an independent-particle absorption spectrum (r2SCAN+D4, shifted to HSE06's gap) gives antimony sulfobromide (Pnma, orthorhombic) (remark: by direct transitions alone, 0.22 eV above the indirect gap) an absorption onset (α = 1 μm⁻¹) of 2.63 eV.
r2SCAN, of the electrons alone, at long wavelengths gives CH2N2 (P21, monoclinic) a n of 1.824 and a n_max − n_min of 0.757.
HSE06 with spin-orbit coupling predicts that K2TlPO4 (Imm2, orthorhombic) has a VBM Rashba splitting coefficient calculated with HSE06 of 0.14 eV Å, an overall weight of one spin axis in the CB-edge spin texture with the HSE06 hybrid functional of 70 %, a direct–fundamental bandgap difference ΔE_g in HSE06 with SOC of 0.00 eV, a HSE06 overall share of valence-band-edge spins along a single axis of 84 % and a valley splitting at the valence band maximum (HSE06) of 0.000 meV.
r2SCAN+rVV10 gives NaNbS3 (R3c, rhombohedral) a mass density of 3.29 g/cm^3, a signed distance to the hull of all other phases (positive above) of 136 meV per atom and an energy of cohesion of 4.51 eV atom⁻¹.
the static χ⁽²⁾, static, by perturbation theory gives alpha-lead fluoride a maximum static nonlinear optical coefficient d over all directions for parallel polarisations of 0.00 pm/V and a d_powder(ω = 0) of 0.00 pm/V.
GGA-PBEsol predicts that Y2TiSb3 (R-3m) has a resistivity of a square wire of width 8 nm at 300 K of 64.5 μΩ·cm.
r2SCAN+rVV10 predicts that Sc2RhBr2 (P-3m1, trigonal) has a mass density of 5.06 g/cm^3, a signed distance to the hull of all other phases (positive above) of 167 meV per atom, an energy of cohesion of 4.77 eV atom⁻¹ and a density of states at the Fermi level of 0.50 per eV per atom.
HSE gives SbSCl (C2/m) a theoretical energy gap of 2.06 eV.